Calculated properties

PBE0-D3(BJ)/SMD//B3LYP-D4 run on the aqueous cleavage of the Si-O bond of Si(OSiH3)2(OH)-OH (a cluster model of SiO2) by water (helped by H3PO4), 3 further explicit waters, etchant at 1 mol/L, an alternative to the lowest path found, associative path (remark: this method missed its lab check) finished: Gibbs energy barrier at 25 °C (largest rise from the reactants or any minimum reached first) = 81.3 kJ/mol
binary-encounter-Bethe (BEB) theory on G0W0 levels//ωB97X-D3(BJ) run on gaseous Fe(allyl), name: (allyl)iron (remark: not checked against measurements; a ground state's spin is unsure) finished: total electron-impact ionization cross section at 8 eV = 0.314 Å², total electron-impact ionization cross section at 10 eV = 1.12 Å², total electron-impact ionization cross section at 12 eV = 1.87 Å², total electron-impact ionization cross section at 15 eV = 3.25 Å², total electron-impact ionization cross section at 20 eV = 5.68 Å², total electron-impact ionization cross section at 30 eV = 9.06 Å²
HSE06-D3(BJ) run on α-cristobalite SiO2(101) surface with 4.9 single silanol groups per nm², band of the Si-O stretch of OH bonded to Hf and Si (one mode per cell) at the reacting site before the step O-HfCl3* + H2 → O-HfHCl2* + HCl (earlier: HfCl4 binds at O-H and loses Cl as HCl), cell area 1.6 nm² finished: mean length of the stretching bonds = 1.672 Å
r2SCAN on r2SCAN+rVV10 geometries run on bare Ir(111), adsorbed product of the step AlMe2(OiPr) → AlMe(OiPr)* + Me*, coverage 0.98 per nm² (remark: the product may have lower forms) finished: work function with the adsorbate = 4.64 eV
LDA on r2SCAN+rVV10 geometries run on free film of α (corundum, R-3c) Ga2O3, chemical potential of water -1.5 eV, referenced to the energy of a free H2O molecule at 0 K, from bulk and surface energies alone (remark: the same calculation in r2SCAN+rVV10 missed its lab check; probably wrong, as the bulk phases come out in the wrong order) finished: thickness above which it is more stable than the β (C2/m) phase (at that phase's density) = 28 nm
r2SCAN+rVV10 run on (001)-oriented polar orthorhombic Hf0.5Zr0.5O2 (space group Pca2_1) between short-circuited (0001)-oriented ruthenium electrodes, 8 cation planes thick, ordered alloy, hcp Ru strained to fit the film, abrupt single-domain model, polarization counted from cubic fluorite, polarized from bottom to top, with one O moved from the film's outermost layer into the electrode at the top interface, one per 79 Å², neutral cell (remark: not checked against measurements; the electrode is strained by up to 5.9%) finished: number of electrons that the defect gives the bottom electrode's own atoms (Bader) = 0.00, number of electrons that the defect gives the top electrode's own atoms (Bader) = -0.07, Bader charge of the moved O = -0.89 e, depth of the moved O past the electrode's first metal plane = 1.18 Å
HSE06 on r2SCAN+rVV10 geometries run on Ti-substituted 2H-WS2 (P63/mmc, 4.17% of W replaced, N_Ti = 7.7×10²⁰ cm⁻³), layered bulk, neutral dopants in a periodic supercell, undoped r2SCAN+rVV10 lattice parameters, without SOC (remark: not checked against measurements; the valence band edge is ill-defined) finished: shift on doping of the lowest level into which the valence band edge splits = -0.685 eV, spectral weight of the lowest level into which the valence band edge splits = 16 %, shift on doping of the second-lowest level into which the valence band edge splits = 0.303 eV, spectral weight of the second-lowest level into which the valence band edge splits = 83 %
DFT-HSE06 run on 4H-SiC (space group P63mc), Tc on Si's site, 4H polytype, charge +1, spin 1, on the quasi-cubic site of Si, about C3v symmetry, nucleus: Tc with 4 C at 1.97 to 1.99 Å, part of the defect and with the most spin (remark: transition-metal guests' couplings missed their lab check; the orbital term is left out, and may be large) finished: isotropic ⁹⁹Tc hyperfine coupling a = -223 MHz, axial ⁹⁹Tc hyperfine coupling b (A∥ = a + 2b) = 9.47 MHz
DFT-r2SCAN run on amorphous gallium zinc oxide with an atomic Ga:Zn ratio of 1:2, Zn atom (bonded to 5 O; 3.12 Å from the defect) at an O vacancy holding two H (charge 0; as two H on metals; the missing O was bonded to 1 Ga and 3 Zn; nearest metals Zn at 2.0 Å, Ga at 2.2 Å, Zn at 2.3 Å, Zn at 2.3 Å and Ga at 3.3 Å) (remark: such values missed their lab check; a learned potential made the glass) finished: quadrupole coupling C_Q of ⁶⁷Zn = 12.0 MHz, field-gradient asymmetry η = 0.56
PBEsol ΔSCF on r2SCAN+rVV10 geometries run on bare, unpassivated NiSi(010) (space group No. 62, Pnma setting, b shortest), Ti atom (bonded to 4 O, and to 2 Ni of the surface) of intact adsorbed Ti(OMe)4, coverage = 0.89/nm2 (remark: its lab check passed, but had no case like this; the thin slab distorts; the surface is metastable, as it has a lower form; partly dissociated, with a bond stretched by over 18%; its calibration, in a metal, may not carry over; less sure for a transition metal in a compound) finished: core-level Ti 2p3/2 binding energy (from the Fermi level, calibrated to one measured line) = 455.40 eV
DFT-r2SCAN run on tetragonal MoSi2 (space group I4/mmm), F interstitial (F_i), ground-state configuration, F adjacent to 1 Si and 1 Mo (remark: rough, from a coarse k-mesh) finished: relaxation volume = 16.2 Å³
DD-PBE0 on HSE06 geometries run on bixbyite In2O3, Br incorporated on the O sublattice (Br_O), q = +2, S = 1/2, approximately C1 symmetry finished: net spin on all the Br atoms = 0.22 electrons, net spin on all the In atoms = -0.01 electrons, net spin on all the O atoms = 0.79 electrons
RPBE on rescaled r2SCAN geometries run on cubic PtAl2 (space group Fm-3m), one O atom captured by the Pt monovacancy, nearest neighbors of O: 3 Al (remark: not checked against measurements; the lowest interstitial has a host atom off its site, which may take a high barrier to reach; in the undisturbed crystal it would dissolve less, bind to vacancies more strongly and perhaps move faster) finished: binding energy of interstitial O to the vacancy (positive if they attract, without zero-point energy) = 1.69 eV, binding energy of interstitial O to the vacancy (positive if they attract, with zero-point energy from r2SCAN) = 1.70 eV
a mean-field microkinetic model on r2SCAN+rVV10//rev-vdW-DF2 (worse than guessing on published processes) run on thermal ALD process for Mo5Si3 with Mo(C6H6)2 as the first precursor and SiH2Cl2 as the second reactant on Si-terminated Mo5Si3(110), doses: 10 Pa for 2 s then 100 Pa for 10 s, with 5 s purges (remark: this model missed its lab check; the model has no sink for the precursor's carbon, so any that stays limits growth; some by-products' volatility is assumed; no growth of Mo5Si3, with solid SiC favoured; that may be false, as this functional puts deposition too far uphill) finished: net Mo growth per cycle (400 °C) = 0.00 atoms/nm², net Si growth per cycle (400 °C) = 0.00 atoms/nm²
rev-vdW-DF2 run on reaction Rh(acac)3* → Rh(CH3C(O)CC(CH3)O)(acac)2* + H* on Al/Rh-terminated RhAl(110), acac: acetylacetonate (remark: the barrier may be far too high, as the path may not begin at the reactant's lowest pose) finished: C-H distance in the transition state (breaking bond) = 1.51 Å, magnitude of the transition state's imaginary frequency (rigid slab) = 652 cm-1, net Bader charge on the adsorbate in the transition state = -1.90 e, zero-point correction to the forward barrier = -0.17 eV
r2SCAN+rVV10 run on silicon (001)-2x1 passivated with chlorine except at the sites involved, reaction F* + H* → HF(g) (recombinative desorption) at the two atoms of one dimer (Si-F and Si-H), 2.36 nm² supercell (remark: the saddle may be that of another motion) finished: change in the cell's outward dipole (at the transition state, from the surface before the step) = 0.26 e Å, Hirshfeld charge of the reacting F atom (at the transition state) = -0.08 e, Hirshfeld charge of the reacting H atom (at the transition state) = 0.23 e